DFT results

[r²SCAN] a-InZnO (In:Zn = 1:2), Zn atom (bonded to 4 O; 2.32 Å from the defect) at interstitial H (charge +1; as a hydroxyl; nearest metals Zn at 2.3 Å, Zn at 2.4 Å, In at 2.4 Å, Zn at 2.4 Å and In at 2.8 Å) (remark: not checked against measurements; a learned potential made the glass; without the cell's charged background, about 0.2 eV higher per unit of positive charge; with the core hole its sign may differ): initial-state ΔBE(Zn 1s) vs. the Zn mean in the defect-free film = -0.05 eV, Zn 1s BE shift (initial state only, same atom, defective minus pristine) = 0.25 eV
[r²SCAN] low-density a-InGaZnO4 model with ρ = 4.75 g·cm⁻³, Zn atom (bonded to 4 O; 2.85 Å from the defect) at an O vacancy (charge +2; the missing O was bonded to 2 In and 1 Ga; nearest metals In at 2.2 Å, Ga at 2.3 Å, Zn at 2.8 Å and In at 3.3 Å) (remark: not checked against measurements; a learned potential made the glass; includes a lasting rearrangement of the glass; without the cell's charged background, about 0.2 eV higher per unit of positive charge; with the core hole its sign may differ): initial-state ΔBE(Zn 1s) vs. the Zn mean in the defect-free film = -0.05 eV, Zn 1s BE shift (initial state only, same atom, defective minus pristine) = 0.11 eV
[r²SCAN] amorphous 1:1:4 indium-gallium-zinc oxide, Zn atom (bonded to 4 O; 3.81 Å from the defect) at an O vacancy (charge +2; the missing O was bonded to 2 Ga and 1 Zn; nearest metals Zn at 2.6 Å, Ga at 3.0 Å, Zn at 3.1 Å, Ga at 3.1 Å and In at 3.1 Å) (remark: not checked against measurements; a learned potential made the glass; includes a lasting rearrangement of the glass; without the cell's charged background, about 0.2 eV higher per unit of positive charge; with the core hole its sign may differ): initial-state ΔBE(Zn 1s) vs. the Zn mean in the defect-free film = -0.24 eV, Zn 1s BE shift (initial state only, same atom, defective minus pristine) = -0.14 eV
[r²SCAN] amorphous 1:3:6 indium-gallium-zinc oxide, Zn atom (bonded to 4 O; 3.49 Å from the defect) at interstitial H (charge -1; as H on metal; nearest metals Ga at 1.6 Å, Zn at 1.9 Å, Ga at 2.5 Å, Zn at 3.2 Å and Zn at 3.5 Å) (remark: not checked against measurements; a learned potential made the glass; usually not the lowest form at this charge; without the cell's charged background, about 0.2 eV higher per unit of positive charge; with the core hole its sign may differ): initial-state ΔBE(Zn 1s) vs. the Zn mean in the defect-free film = 0.31 eV, Zn 1s BE shift (initial state only, same atom, defective minus pristine) = -0.22 eV
[r²SCAN] a-InZnO (In:Zn = 1:5), Zn atom (neighbours O at 2.03, 2.06, 2.14 and 2.16 Å; H at 1.64 Å; nearest metal Zn at 2.62 Å; 1.64 Å from the defect) at interstitial H (charge -1; as H on metal; nearest metals Zn at 1.6 Å, Zn at 1.7 Å, Zn at 2.7 Å, Zn at 2.7 Å and Zn at 2.8 Å) (remark: not checked against measurements; a learned potential made the glass; usually not the lowest form at this charge; without the cell's charged background, about 0.2 eV higher per unit of positive charge; with the core hole its sign may differ): initial-state ΔBE(Zn 1s) vs. the Zn mean in the defect-free film = 0.44 eV, Zn 1s BE shift (initial state only, same atom, defective minus pristine) = -0.16 eV
[r²SCAN] amorphous In-Ga-Zn oxide (In:Ga:Zn = 2:2:1), Zn atom (bonded to 4 O; 2.46 Å from the defect) at interstitial H (charge -1; as a hydroxyl; nearest metals Ga at 2.4 Å, In at 2.4 Å, Zn at 2.5 Å, Zn at 2.7 Å and In at 3.1 Å) (remark: not checked against measurements; a learned potential made the glass; metals trap two of the electrons, and in HSE06 such forms are almost never as stable as charge +1; includes a lasting rearrangement of the glass; without the cell's charged background, about 0.2 eV higher per unit of positive charge; with the core hole its sign may differ): initial-state ΔBE(Zn 1s) vs. the Zn mean in the defect-free film = 0.56 eV, Zn 1s BE shift (initial state only, same atom, defective minus pristine) = 0.15 eV
[r²SCAN] amorphous 3:1:2 indium-gallium-zinc oxide, Zn atom (bonded to 5 O; 3.75 Å from the defect) at interstitial H (charge -1; as a hydroxyl; nearest metals In at 2.4 Å, In at 2.5 Å, Ga at 2.6 Å, Zn at 2.7 Å and Zn at 2.8 Å) (remark: not checked against measurements; a learned potential made the glass; metals trap two of the electrons, and in HSE06 such forms are almost never as stable as charge +1; without the cell's charged background, about 0.2 eV higher per unit of positive charge; with the core hole its sign may differ): initial-state ΔBE(Zn 1s) vs. the Zn mean in the defect-free film = -0.20 eV, Zn 1s BE shift (initial state only, same atom, defective minus pristine) = -0.07 eV